vdW-DF3-opt2 gives Zr3Ti3GaBi2 (P-62m, hexagonal) ((0001) in-plane biaxial strain of +2.4%) a calculated electronic band gap of 0.00 eV.
TASK predicts that PdAu3Sn6 (P3m1) (-1.6% biaxial strain in the (0001) plane) has a calculated electronic band gap of 0.00 eV.
sX-LDA gives Al2InAs3 (Cmc21, orthorhombic) (uniaxial strain ε = -1.5% along [001]) a calculated electronic band gap of 1.63 eV.
GGA-PBEsol predicts that PdPt2Sb2 (R-3m, rhombohedral) (+2% [11-20] uniaxial strain, lateral dimensions fixed) has a calculated electronic band gap of 0.00 eV.
revPBE0 gives Ac2HfN2S2 (I4/mmm, tetragonal) a calculated electronic band gap of 2.74 eV.
HSE predicts that Sr3MoO6 (C2/m, monoclinic) (uniaxial strain ε = -0.75% along [010]) has a calculated electronic band gap of 3.66 eV.
HSE gives stannite Cu2CdSnTe4 (uniaxial strain ε = +3% along [100]) a calculated electronic band gap of 0.59 eV.
HSE gives Sr10N4SeS3 (P1) (-2% biaxial strain in the (010) plane) a calculated electronic band gap of 1.66 eV.
HSE predicts that AuSbSe (C2/m, monoclinic) has a calculated electronic band gap of 0.00 eV.
HSE predicts that Pb3GeS2Se2 (Cmmm) has a calculated electronic band gap of 0.50 eV.
HSE12 predicts that ordered Ba0.5Sr0.5Al2Se2Te2 (C222, orthorhombic) has a calculated electronic band gap of 3.16 eV.
HSE06+D3(BJ) gives C6H2Cl2O4 (P21/c, monoclinic) (pressurized to 6 GPa) a calculated electronic band gap of 1.71 eV.
r²SCAN gives SrCaIrRh3 (R3m, rhombohedral) ((11-20) in-plane biaxial strain of +3%) a calculated electronic band gap of 0.00 eV.
HSE predicts that SrMoO4 (I41/amd, tetragonal) has a calculated electronic band gap of 5.55 eV.
HSE predicts that CuSe (I4/m, tetragonal) has a calculated electronic band gap of 0.00 eV.
MS-B86bl predicts that Ag5Al (Cmmm, orthorhombic) (cell parameters taken from Pt5Al) has a calculated electronic band gap of 0.00 eV.